| compound | space group | system | theory | calculated band gap [eV] | experiment |
|---|---|---|---|---|---|
| C8H9NOTe | No. 2 | at p = 1.5 GPa | HSE06+D3(BJ) | 3.36 | - |
| MgPb3SnSe5 | No. 160 | - | r²SCAN | 0.36 | - |
| In2S3 | No. 62 | - | rev-vdW-DF2 | 1.13 | In2S3 (β, I41/amd): band gap = 2.0 eV |
| BaSnZrTiO6 | No. 99 | (001) in-plane biaxial strain of -0.75% | GGA-PBEsol | 1.17 | - |
| YLu5Ru4Ni2 | No. 139 | - | r²SCAN | 0.00 | - |
| AuBiO2 | No. 194 | - | WC | 0.40 | - |
| MgSc2SnN4 | No. 25 | - | TM | 0.68 | - |
| C3IN | No. 11 | constrained to the C3BrN lattice | r²SCAN | 3.28 | - |